NiFe (C2/m), (100) surface, 4.1 Å film; PBE; specific surface energy: 2.0 J/m²
Ta$_2$NbC$_3$(001) surface (Immm), 4.7 Å slab; PET-OMat-S (machine-learned potential); specific surface energy: 3.1 J/m²
In$_3$NPAs(100) surface (Imm2), 6.0 Å slab; PBEsol; specific surface energy: 0.7 J/m²
Co$_2$ZrSi$_2$(100) surface (I4/mmm), 7.4 Å slab; PBEsol; specific surface energy: 2.9 J/m²
CoAuSi$_2$(010) surface (Pmn2$_1$), 5.5 Å slab; PBE; specific surface energy: 1.3 J/m²
MgCdSe$_2$(11$\bar{2}$0) surface (R3m), 6.4 Å slab; WC (remark: doubtful: it includes the strain energy of another functional's geometry); specific surface energy: 0.4 J/m²
RuCo$_3$Ni$_2$(11$\bar{2}$0) surface (P3m1), 7.6 Å slab; vdW-DF2 (remark: doubtful: it includes the strain energy of another functional's geometry); specific surface energy: 2.1 J/m²
YZnPO(11$\bar{2}$0) surface (R$\bar{3}$m), 7.7 Å slab; PBE (remark: doubtful: it includes the strain energy of another functional's geometry); specific surface energy: 1.0 J/m²
CdZn$_3$S$_4$(11$\bar{2}$0) surface (P3m1), 9.8 Å slab; Stillinger-Weber (force field); specific surface energy: 1.1 J/m²
low quartz (SiO$_2$), (0001) surface plane, 9.1 Å slab; r2SCAN; specific surface energy: 2.6 J/m² [lab value: SiO2 (quartz, P3121): mean surface energy 0.78 J/m² (powder)]
Pt2CdSn (P-6m2), (11-20) surface, 8.3 Å film; LDA; specific surface energy: 1.4 J/m²
NbSeBr(001) surface (F$\bar{4}$3m), 5.2 Å slab; PBE (remark: doubtful: it includes the strain energy of another functional's geometry); specific surface energy: 0.2 J/m²
In2CuIrSn2 (R-3m), (11-20) surface, 9.0 Å film; LDA; specific surface energy: 1.0 J/m²
WMo3 (R-3m), (0001) surface, 5.5 Å film; LDA (remark: doubtful: it includes the strain energy of another functional's geometry); specific surface energy: 3.7 J/m²
AgIn(11$\bar{2}$0) surface (P3m1), 7.8 Å slab; LDA (remark: doubtful: it includes the strain energy of another functional's geometry); specific surface energy: 0.7 J/m²
SnCdTe$_2$(11$\bar{2}$0) surface (R$\bar{3}$m), 8.7 Å slab; WC (remark: doubtful: it includes the strain energy of another functional's geometry); specific surface energy: 0.4 J/m²
VGeO$_4$(010) surface (Cmmm), 12.9 Å slab; MACE-MPA-0 (machine-learned potential); specific surface energy: 0.5 J/m²
quartz-type GeO$_2$(0001) surface, 11.6 Å slab; r²SCAN+rVV10 (remark: doubtful: it includes the strain energy of another functional's geometry); specific surface energy: 0.6 J/m²
RhSi(010) surface (P2$_1$/c), 9.2 Å slab; PBE; specific surface energy: 1.7 J/m²
Mg$_3$ZnO$_4$(110) surface (P4/mmm), 4.3 Å slab; PBE; specific surface energy: 0.8 J/m²
ε-TaN(10$\bar{1}$0) surface (P$\bar{6}$2m), 12.1 Å slab; PET-OMAD-S (machine-learned potential); specific surface energy: 2.5 J/m²
PdNiSi$_2$(100) surface (P2$_1$), 4.5 Å slab; PBEsol; specific surface energy: 1.0 J/m²
MgCd$_4$Se$_3$Te$_2$(11$\bar{2}$0) surface (R3m), 8.8 Å slab; LAK (remark: doubtful: it includes the strain energy of another functional's geometry); specific surface energy: 0.3 J/m²
Na(0001) surface (P6$_3$/mmc), 9.3 Å slab; EAM (force field); specific surface energy: 0.1 J/m² [lab value: Na (bcc, Im-3m): mean surface energy 0.273 J/m² (polycrystal, ultrasonic measurement)]